DFT results

crystal; symmetry; theory; density of states within about 0.2 eV of the Fermi energy [states/eV per atom]
Ti₂Mo₃; R-3m, No. 166; r2SCAN meta-GGA; 0.949